DFT results

## amorphous In-Zn oxide (In:Zn = 1:3), Zn atom (bonded to 4 O; 2.52 Å from the defect) at interstitial H (charge +1; as a hydroxyl; nearest metals Zn at 2.4 Å, Zn at 2.5 Å, In at 2.6 Å, In at 2.9 Å and Zn at 2.9 Å)
r²SCAN results
remark: not checked against measurements; a learned potential made the glass; includes a lasting rearrangement of the glass; without the cell's charged background, about 0.2 eV higher per unit of positive charge; with the core hole its sign may differ
initial-state zinc 1s core-electron binding energy minus its mean value in the film without defects: -0.09 eV
initial-state chemical shift of the Zn 1s XPS binding energy from the same atom's defect-free value: 0.22 eV

## In-Zn-O in the amorphous phase (In:Zn at. ratio 1:2), Zn atom (bonded to 3 O and 1 H; to 4 O without the defect; 1.77 Å from the defect) at an O vacancy with one H 2.9 Å away (charge -1; as H on metal; the missing O was bonded to 4 Zn; the metals nearest to the vacant site are Zn at 1.5 Å, Zn at 1.6 Å, Zn at 1.8 Å, Zn at 2.3 Å and Zn at 3.2 Å)
r²SCAN results
remark: not checked against measurements; a learned potential made the glass; it may ionize in a larger cell; metals trap two of the electrons, and in HSE06 such forms are almost never as stable as charge +1; without the cell's charged background, about 0.2 eV higher per unit of positive charge; with the core hole its sign may differ
initial-state zinc 1s core-electron binding energy minus its mean value in the film without defects: 0.60 eV
initial-state chemical shift of the Zn 1s XPS binding energy from the same atom's defect-free value: 0.52 eV

## amorphous In-Ga-Zn oxide (In:Ga:Zn = 1:1:2), Zn atom (bonded to 4 O; 3.23 Å from the defect) at an O vacancy (charge +2; the missing O was bonded to 2 In and 2 Zn; nearest metals Zn at 2.3 Å, In at 2.3 Å, In at 2.3 Å, Zn at 2.8 Å and Zn at 3.2 Å)
r²SCAN results
remark: not checked against measurements; a learned potential made the glass; without the cell's charged background, about 0.2 eV higher per unit of positive charge; with the core hole its sign may differ
initial-state zinc 1s core-electron binding energy minus its mean value in the film without defects: 0.12 eV
initial-state chemical shift of the Zn 1s XPS binding energy from the same atom's defect-free value: 0.46 eV

## Ga-Zn-O in the amorphous phase (Ga:Zn at. ratio 1:2), Zn atom (bonded to 4 O; 3.89 Å from the defect) at an O vacancy (charge 0; the missing O was bonded to 1 Ga and 2 Zn; nearest metals Zn at 1.6 Å, Zn at 1.6 Å, Ga at 1.6 Å, Zn at 3.3 Å and Zn at 3.4 Å)
r²SCAN results
remark: not checked against measurements; a learned potential made the glass; with the core hole its sign may differ
initial-state zinc 1s core-electron binding energy minus its mean value in the film without defects: -0.46 eV
initial-state chemical shift of the Zn 1s XPS binding energy from the same atom's defect-free value: 0.10 eV

## amorphous In-Zn oxide (In:Zn = 1:1), Zn atom (bonded to 4 O; 2.99 Å from the defect) at an O vacancy (charge 0; the missing O was bonded to 2 In and 2 Zn; nearest metals In at 1.4 Å, Zn at 1.7 Å, In at 2.6 Å, Zn at 2.7 Å and Zn at 3.0 Å)
r²SCAN results
remark: not checked against measurements; a learned potential made the glass; it may ionize in a larger cell; with the core hole its sign may differ
initial-state zinc 1s core-electron binding energy minus its mean value in the film without defects: -0.25 eV
initial-state chemical shift of the Zn 1s XPS binding energy from the same atom's defect-free value: 0.17 eV

## Ga-Zn-O in the amorphous phase (Ga:Zn at. ratio 1:5), Zn atom (bonded to 4 O; 2.31 Å from the defect) at interstitial H (charge -1; as a hydroxyl; nearest metals Zn at 2.2 Å, Zn at 2.3 Å, Zn at 2.3 Å, Zn at 2.4 Å and Zn at 2.5 Å)
r²SCAN results
remark: not checked against measurements; a learned potential made the glass; it may ionize in a larger cell; metals trap two of the electrons, and in HSE06 such forms are almost never as stable as charge +1; without the cell's charged background, about 0.2 eV higher per unit of positive charge; with the core hole its sign may differ
initial-state zinc 1s core-electron binding energy minus its mean value in the film without defects: 0.06 eV
initial-state chemical shift of the Zn 1s XPS binding energy from the same atom's defect-free value: 0.34 eV

## a-InGaZnO (In:Ga:Zn = 5:1:6), Zn atom (bonded to 4 O; 2.73 Å from the defect) at interstitial H (charge +1; as a hydroxyl; nearest metals In at 2.6 Å, Zn at 2.7 Å, In at 2.8 Å, In at 2.8 Å and Ga at 2.9 Å)
r²SCAN results
remark: not checked against measurements; a learned potential made the glass; without the cell's charged background, about 0.2 eV higher per unit of positive charge; with the core hole its sign may differ
initial-state zinc 1s core-electron binding energy minus its mean value in the film without defects: -0.03 eV
initial-state chemical shift of the Zn 1s XPS binding energy from the same atom's defect-free value: 0.11 eV

## In-Zn-O in the amorphous phase (In:Zn at. ratio 1:5), Zn atom (bonded to 4 O; 2.55 Å from the defect) at interstitial H (charge +1; as a hydroxyl; nearest metals Zn at 2.4 Å, Zn at 2.5 Å, Zn at 2.5 Å, Zn at 2.6 Å and In at 2.7 Å)
r²SCAN results
remark: not checked against measurements; a learned potential made the glass; without the cell's charged background, about 0.2 eV higher per unit of positive charge; with the core hole its sign may differ
initial-state zinc 1s core-electron binding energy minus its mean value in the film without defects: 0.15 eV
initial-state chemical shift of the Zn 1s XPS binding energy from the same atom's defect-free value: -0.07 eV

## In-Zn-O in the amorphous phase (In:Zn at. ratio 2:1), Zn atom (bonded to 4 O; to 5 O without the defect; 2.24 Å from the defect) at an O vacancy holding one H (charge +1; as H on metal; the missing O was bonded to 3 In and 1 Zn; nearest metals In at 2.0 Å, Zn at 2.2 Å, In at 2.2 Å, In at 2.7 Å and Zn at 3.3 Å)
r²SCAN results
remark: not checked against measurements; a learned potential made the glass; without the cell's charged background, about 0.2 eV higher per unit of positive charge; with the core hole its sign may differ
initial-state zinc 1s core-electron binding energy minus its mean value in the film without defects: 0.14 eV
initial-state chemical shift of the Zn 1s XPS binding energy from the same atom's defect-free value: 0.51 eV